Computed values

Calculations on a surface Co atom (bonded to 9 Co, and to Cl of the adsorbate; 0.1 Å above the adsorbate-free surface's top heavy atom; one of 4 alike) beside intact adsorbed MoOCl4 on bare Co(0001) (coverage 1.19 per nm²) with r2SCAN ΔSCF on r2SCAN+rVV10 geometries (remark: its lab check passed, but had no case like this; its calibration, in a metal, may not carry over; at best metastable, as a reacted form is lower; about the mean of a spin-split line) yield a Co 2p3/2 binding energy (referenced to the Fermi level, calibrated to one measured line) of 778.28 eV. With HSE06, we obtain for Hf-site Ta paired with Hf-site Y in monoclinic hafnium oxide (charge +1, spin 1/2, about C1 symmetry, nucleus: O with 1 Ta at 1.90 Å, 1 Hf at 2.18 Å and 1 Y at 2.21 Å, 2.88 Å from the atom with the most spin) a ¹⁷O HFC principal value Aii (lowest in magnitude) of -0.16 MHz, an intermediate-magnitude principal value of the ¹⁷O hyperfine tensor of -0.42 MHz, a ¹⁷O A-tensor eigenvalue of largest magnitude of -9.96 MHz and a core-polarisation term of the isotropic ¹⁷O HFCC of 2.56 MHz. Calculations on a C atom (bonded to H, O and 2 C) of intact adsorbed AlMe2(OiPr) on clean Ge(100)-p(2×2) with buckled dimers (coverage 0.78 per nm²) with HSE06 ΔSCF on r2SCAN+rVV10 geometries (remark: not checked against measurements) yield a ΔEB(C 1s) relative to C bound to H, O and 2 C in the free Me2Al(OiPr) molecule of -0.65 eV. With HSE06, we obtain for Zr-site Mg in m-zirconia (charge -2) a k_stretch(Mg–O) for the 3rd nearest O of 0.6 eV/Å². With rev-vdW-DF2 on r2SCAN+rVV10 geometries, we obtain for one Zr atom on free-standing monolayer 1H-MoTe2 with two Te vacancies, one in each face and as close as they can be (remark: not checked against measurements; leaving the opening costs more; at its deepest site the atom has taken the place of one Mo, which it pushed off) a barrier to cross the sheet from its most stable binding site of 0.93 eV. Calculations on a C atom (bonded to H and 2 C) of intact adsorbed Ru(EtCp)2 on clean (010) face of orthorhombic NiSi (Pnma, shortest axis b) (coverage 0.44 per nm²) with r2SCAN ΔSCF on r2SCAN+rVV10 geometries (remark: its lab check passed, but had no case like this; the thin slab distorts; the surface is metastable, as it has a lower form; partly dissociated, with a bond stretched by over 18%) yield a C 1s binding energy (referenced to the Fermi level, calibrated to one measured line) of 283.99 eV. Calculations on amorphous InGaZnO4 (cooled at 3 K/ps) (defect-free) with HSE06 ΔSCF on r2SCAN geometries (remark: such values missed their lab check; a learned potential made the glass) yield a shift of the mean binding-energy separation EB(O 1s) − EB(Ga 2p) from its crystalline β-Ga2O3 value, mean of 8 quenched samples of -0.25 eV, a change in the average O 1s minus Ga 2p core-level binding-energy separation with respect to crystalline β-Ga2O3, lowest value among 8 quenched samples of -0.29 eV, a shift in mean EB(O 1s) − EB(Ga 2p) with respect to crystalline β-Ga2O3, largest of 8 quenched samples of -0.18 eV, a 1-standard-deviation spread of the change in the mean oxygen 1s minus gallium 2p binding energy difference over 8 quenched samples of 0.04 eV, a Δ⟨BE(O 1s) − BE(In 3d)⟩ vs crystalline In2O3, mean of 8 quenched samples of 0.11 eV and a Δ⟨BE(O 1s) − BE(In 3d)⟩ vs crystalline In2O3, min over 8 quenched samples of -0.03 eV. Calculations on an In atom (bonded to 6 O at 2.10 to 2.34 Å) in amorphous indium gallium oxide with an atomic In:Ga ratio of 2:1 (defect-free, quenched sample 6) with r2SCAN with semicore states (remark: such values missed their lab check, which had only other elements; a learned potential made the glass) yield a ¹¹⁵In quadrupolar coupling constant C_Q of 125 MHz. Calculations on a single Mg adatom on Ag(100) with transition-state theory on PBEsol with r2SCAN+rVV10's prefactor (remark: the same calculation in r2SCAN+rVV10 missed its lab check on barriers) yield a single-path hopping rate in the most favorable direction at 25 °C of 1.2e+06 s⁻¹, a single-path hopping rate in the most favorable direction at 100 °C of 2.6e+07 s⁻¹, a single-path hopping rate in the most favorable direction at 250 °C of 8.6e+08 s⁻¹ and a single-path hopping rate in the most favorable direction at 400 °C of 5.9e+09 s⁻¹. With r2SCAN on HSE06 geometries, we obtain for Be on Ga's site next to a vacancy of As in zinc-blende GaAs in F-43m (charge -1, spin 1/2, about Cs symmetry, nucleus: As with 4 Ga at 2.44 to 2.52 Å, 5.95 Å from the atom with the most spin, mean of 2 alike) (remark: this charge is never the stable one) a CQ(⁷⁵As) of 26.0 MHz and a N↑ − N↓ in the atom's Voronoi cell of 0.027 electrons. With PBEsol on rescaled r2SCAN geometries, we obtain for P_i diffusion in orthorhombic iridium monosilicide (IrSi) in Pnma (at rest P takes a site of Si and pushes that atom out) (remark: not checked against measurements; the lowest interstitial has a host atom off its site, which may take a high barrier to reach; in the undisturbed crystal it would dissolve less, bind to vacancies more strongly and perhaps move faster; one hop wasn't confirmed by a DFT saddle, so a barrier may be higher) an Em in the (001) plane (w/o ZPE) of 1.46 eV and a diffusion barrier in the (001) plane with r2SCAN zero-point correction of 1.45 eV. With r2SCAN ΔSCF on r2SCAN+rVV10 geometries, we obtain for a Cl atom (bonded to In, and to Ir of the surface; one of 2 alike) of intact adsorbed InCl3 on uncovered (111) face of iridium (coverage 0.98 per nm²) (remark: its lab check passed, but had no case like this; at best metastable, as a reacted form is lower) a Cl 2p3/2 binding energy (referenced to the Fermi level, calibrated to one measured line) of 197.80 eV. With r2SCAN+rVV10, we obtain for a free-standing rutile (P42/mnm) TiO2(110) slab with 6 cation layers (2×1 cell, bare, doped with 2 In for Ti and 1 O vacancy per 38 Å² cell, dopants in the middle layers) (remark: not checked against measurements) a layer-resolved mean bond-vector change on doping, cation layer 1 from either surface, face-averaged of 0.03 angstrom, a layer-resolved mean bond-vector change on doping, cation layer 2 from either surface, face-averaged of 0.06 angstrom and a layer-resolved mean bond-vector change on doping, cation layer 3 from either surface, face-averaged of 0.36 angstrom. Calculations on an O atom (bonded to 2 Al at 1.79 to 1.81 Å and 1 Zn at 1.92 Å; bonded to the added Zn; 5.2 Å into the amorphous Al2O3 from the interface) at Zn on Al's site (charge -1; 5.2 Å into the amorphous Al2O3 from the interface) in a stack of a-Al2O3/a-InGaZn4O7 stack with r2SCAN ΔSCF on HSE06 geometries (remark: atoms' shifts narrowly missed their lab check; one small model of the interface) yield a change in the same atom's O 1s binding energy on introducing the defect of -1.14 eV. With harmonic transition-state theory on rev-vdW-DF2, we obtain for the reaction of adsorbed Rh(CH2CHCH2)(CO)2 with adsorbed O to give adsorbed Rh(CO)2 and adsorbed CH2CH(CH2)O on Rh(211) pre-covered with 7.5 O atoms per nm² (1.07 nm² cell) (remark: this method missed its lab check on clean surfaces' barriers; the layer rearranges into a higher form than its reference, and a lower one may exist; the barrier may be too low, as DFT didn't follow the whole path; DFT didn't follow the whole path; may be too fast, as any rise to the separated fragments isn't counted) a common logarithm of the rate constant of the forward reaction in s⁻¹ per site, at 200 °C and unit coverages of -4.8, a common logarithm of the rate constant of the forward reaction in s⁻¹ per site, at 300 °C and unit coverages of -1.8 and a common logarithm of the rate constant of the forward reaction in s⁻¹ per site, at 400 °C and unit coverages of 0.3. Calculations on the 6-cation-layer free-standing (10-10) slab of hexagonal wurtzite GaN (P63mc) (2×1 cell, bare, doped with 1 Al for Ga per 33 Å² cell, dopants in the middle layers) with r2SCAN+rVV10 (remark: not checked against measurements) yield a solution energy (taking up wurtzite AlN and giving off wurtzite GaN) of 0.036 eV per Al and an absolute difference in vacuum-level step between the doped and undoped films of 0.01 eV. Calculations on La-site Rh in rhombohedral lanthanum aluminate in R-3c with r2SCAN with HSE06 band edges (remark: less sure for a partly filled d or f shell; r2SCAN misplaces the host's 4f levels; the host's gap may be too narrow) yield a trap level Et − Ev (2+/0) of 0.94 eV, a trap depth Ec − Et (2+/0) of 4.38 eV, a trap level Et − Ev (0/1-) of 2.65 eV, a trap depth Ec − Et (0/1-) of 2.67 eV, a trap level Et − Ev (1-/2-) of 3.19 eV and a trap depth Ec − Et (1-/2-) of 2.13 eV. With HSE06 on r2SCAN+rVV10 geometries, we obtain for w-AlN with 6.25% Hf and 2.08% compensating vacancies on the cation sublattice ((0001) film at -2% biaxial strain, one quasi-random Al44Hf3N48 cell, lowest unconstrained path found for polarization reversal in 48 formula units) (remark: not checked against measurements) an energy barrier for polarization reversal of 79.5 meV per formula unit. With rev-vdW-DF2 with HSE06 band edges, we obtain for Sb-site Cd in stibnite antimony trisulfide in Pnma (on the 4c site with 6 S neighbours at a mean 2.84 Å, with the pure elements as reservoirs) (remark: not checked against measurements) a defect formation energy E^f for a mid-gap Fermi level of -0.20 eV and a favoured charge state with the Fermi energy at the middle of the band gap of -1 e. With rev-vdW-DF2, we obtain for a 3-atom nickel cluster adsorbed on the α-cristobalite SiO2(101) surface bearing 2.4 trimethylsiloxy and 2.4 OH groups per nm² (lowest form found, unreacted with the surface) (remark: the same calculation in r2SCAN+rVV10 missed its lab check; an atom lies within the surface; rests on an intact structure that is metastable against reacting with the surface; the program warned about an electronic state) an average binding energy per atom of the supported cluster, free-atom reference (positive = bound) of 2.46 eV. With HSE06, we obtain for B-site Be paired with B-site Be in hexagonal boron nitride (at the measured lattice, charge -1, spin 1/2, about C2 symmetry, nucleus: N with 1 B at 1.41 Å and 2 Be at 1.58 Å, with the most spin) an isotropic ¹⁴N hfcc of 16.9 MHz, a dipolar hyperfine coupling T of ¹⁴N (A∥ = A_iso + 2T) of 35.0 MHz, an e²Qq/h (¹⁴N) of 6.21 MHz, a ηQ of 0.28, a N↑ − N↓ in the atom's Voronoi cell of 0.706 electrons and a local s-channel spin population (PAW-sphere projection) of 0.015 electrons. With rev-vdW-DF2, we obtain for the reaction Cu(hfac)(cod)* → Cu(cod)* + hfac* on Al-terminated θ-CuAl2(001) precovered with 15.9 Al per nm² (1.83 nm² cell, cod: 1,5-cyclooctadiene, hfac: hexafluoroacetylacetonate) (remark: this method missed its lab check on clean surfaces' barriers; the saddle has no imaginary mode on a rigid slab) a TS energy vs. gas-phase reactant of -2.74 eV. With r2SCAN+rVV10, we obtain for the band of the Hf-Cl stretch of Cl bonded to Hf (one mode per cell) at the reacting site after the step HfCl4 → HfCl3* + Cl* on clean InP(110) slab (1.5 nm² cell) (remark: noisy force constants; the product may have lower forms) a bond-projected interatomic force constant in Cartesian coordinates of 17.7 eV/Å². Calculations on the reaction Ru(tmm)(CO)3* + O* → Ru(CO)3* + CH2C(CH2)CH2O* on Ru(10-15) precovered with 8.9 O per nm² (1.69 nm² cell, tmm: trimethylenemethane) with harmonic transition-state theory on optB88-vdW//rev-vdW-DF2 (remark: the same calculation in rev-vdW-DF2 missed its lab check on clean surfaces' barriers; the layer rearranges into a higher form than its reference, and a lower one may exist; an adsorbed state may be short-lived; the layer rearranges into a lower form than its reference; the layer has a lower arrangement that the search missed; the barrier may be far too high, as the path may not begin at the reactant's lowest pose; the search may have missed a lower arrangement of the layer; the barrier may be too low, as DFT didn't follow the whole path; DFT didn't follow the whole path; may be too fast, as any rise to the separated fragments isn't counted) yield a common logarithm of the rate constant of the forward reaction in s⁻¹ per site, at 200 °C and unit coverages of -9.0, a common logarithm of the rate constant of the forward reaction in s⁻¹ per site, at 300 °C and unit coverages of -5.0 and a common logarithm of the rate constant of the forward reaction in s⁻¹ per site, at 400 °C and unit coverages of -2.2. Calculations on atomic F adsorbed on Si-terminated tetragonal WSi2(112) precovered with 12.9 O per nm² (1.24 nm² cell) with rev-vdW-DF2 (remark: this method missed its lab check on clean surfaces; the surface itself rearranges; may include a further rebuilding of the surface) yield an adsorption energy E_ads (negative = bound) of -5.79 eV and a ΔΔE_ads vs. clean surface (positive = weaker binding) of -0.13 eV. With PBEsol ΔSCF on r2SCAN+rVV10 geometries, we obtain for a C atom (in CH3; bonded to 3 H, and to Zn of the surface) of the adsorbed product of the step AlMe3 → AlMe2* + Me* on clean wz-ZnO(10-10) surface (coverage 0.75 per nm²) (remark: not checked against measurements; the product may have lower forms) a C 1s CLS (reference: C bonded to 3 H and Al in TMAl gas) of -1.52 eV. With HSE06, we obtain for C-site B paired with Si-site B in 3C-silicon carbide (3C polytype, charge +1, spin 1/2, about Cs symmetry, nucleus: B with 3 C at 1.64 Å, part of the defect, 2.51 Å from the atom with the most spin) (remark: probably depends on the cell's size) a ¹¹B nuclear quadrupole coupling eQV_zz/h of 3.90 MHz, a ηQ of 0.04, a N↑ − N↓ in the atom's Voronoi cell of 0.003 electrons and a PAW-sphere p spin population of the atom of 0.003 electrons. Calculations on a tetragonal P4mm BaTiO3(001) ferroelectric capacitor with Pt(001) electrodes under short-circuit boundary conditions (17 cation planes thick, ending in TiO2, fcc Pt strained to fit the film, abrupt single-domain model, with Sn in place of all the outermost cations at its top interface, polarized toward the top interface, reached by spontaneous reversal from the opposite polarity, planes counted from the interface that the polarization points away from) with r2SCAN+rVV10 (remark: not checked against measurements) yield an out-of-plane polar offset Δz(cation–anion) at cation plane 13 of 0.18 angstrom, an out-of-plane polar offset Δz(cation–anion) at cation plane 14 of 0.18 angstrom, an out-of-plane polar offset Δz(cation–anion) at cation plane 15 of 0.18 angstrom, an out-of-plane polar offset Δz(cation–anion) at cation plane 16 of 0.16 angstrom and an out-of-plane polar offset Δz(cation–anion) at cation plane 17 of 0.47 angstrom. Calculations on an In atom (bonded to 5 O; 3.22 Å from the defect) at an O vacancy (charge 0; the missing O was bonded to 1 In and 2 Ga; nearest metals Ga at 1.7 Å, Ga at 1.8 Å, In at 2.6 Å, In at 3.2 Å and Zn at 3.5 Å) in a-InGaZnO (In:Ga:Zn = 2:3:1) with r²SCAN (remark: not checked against measurements; a learned potential made the glass; with the core hole its sign may differ) yield an initial-state In 1s core-level shift (CLS) from the mean In binding energy in the defect-free film of 0.30 eV and an In 1s binding energy shift in the initial-state approximation, relative to the same atom without the defect of -0.01 eV. With LAK on r2SCAN geometries, we obtain for In-doped MgZnO2 (Pmc2₁), 6.25% In_Mg, 1.3×10²¹ cm⁻³ (ordered alloy, periodic array of neutral dopants, at the undoped r2SCAN lattice, no spin-orbit coupling) (remark: not checked against measurements) a ΔE_VBM (doped minus undoped, host cores aligned) of -0.038 eV, a spectral weight PKm(k) of the valence band edge state of 97 %, a VBM weight on In of 0.2 %, a doping-induced conduction band edge shift (aligned at the host cores) of -0.282 eV, a band-unfolding weight of the CBM state of 94 % and a CBM weight on In of 12 %. With PBEsol on HSE06 geometries, we obtain for Al-site Zr in aluminum nitride (AlN) (charge -1, spin 1, about C3v symmetry, nucleus: Al with 4 N at 1.83 to 1.90 Å, 3.2 Å from the atom with the most spin, mean of 6 alike) an aluminum-27 nuclear quadrupole coupling eQV_zz/h of -3.56 MHz and a N↑ − N↓ in the atom's Voronoi cell of 0.020 electrons. With DD-PBE0 on HSE06 geometries, we obtain for Ag on Hf's site in HfZrO4 in Pc (polar orthorhombic phase, Hf and Zr in alternate (001) planes, charge -2, spin 1/2, about C1 symmetry, nucleus: O with 1 Hf at 2.12 Å, 2 Zr at 2.14 to 2.21 Å and 1 Ag at 2.28 Å, 2.28 Å from the atom with the most spin) an isotropic ¹⁷O hyperfine constant A_iso of -37.6 MHz, an anisotropic ¹⁷O hyperfine coupling constant b (A∥ = a + 2b) of -16.1 MHz, a ¹⁷O quadrupole coupling constant of -0.90 MHz and a N↑ − N↓ in the atom's Voronoi cell of 0.094 electrons.